DFT results

## InCu₂Y (space group P6₃/mmc, no. 194)
r²SCAN results
shear elastic modulus: 41.9 GPa
E-modulus: 109 GPa
negative ratio of transverse to axial strain: 0.30
density: 7.40 g/cm^3
incompressibility K: 91.4 GPa
A^U: 0.09

## TiYGe₃ (space group P6₃/mmc, no. 194)
r²SCAN results
shear elastic modulus: 56.1 GPa
E-modulus: 142 GPa
negative ratio of transverse to axial strain: 0.27
density: 6.11 g/cm^3
incompressibility K: 101 GPa
A^U: 0.04

## MoCrGaO₆ (space group P4₂nm, no. 102)
r²SCAN+U results
shear elastic modulus: 107 GPa
E-modulus: 276 GPa
negative ratio of transverse to axial strain: 0.29
density: 5.60 g/cm^3
incompressibility K: 221 GPa
A^U: 1.6

## AgLa₅Te₄ (space group Immm, no. 71)
r²SCAN+rVV10 results
shear elastic modulus: 25.4 GPa
E-modulus: 66.5 GPa
negative ratio of transverse to axial strain: 0.31
density: 6.56 g/cm^3
incompressibility K: 57.7 GPa
A^U: 3.3